First-principles data

| Compound | Space group | System | Method | Remark | ΔE_sub [eV] |
|---|---|---|---|---|---|
| chalcopyrite magnesium germanium phosphide | - | Nb dopant on a Ge site (NbGe), 1 in 8 | BEEF-vdW | - | 0.34 |
| GeAs2Te4 | No. 166 | S dopant on a Ge site (SGe), 1 in 4 | HSE06 | doubtful: it includes the strain energy of another functional's geometry | 1.78 |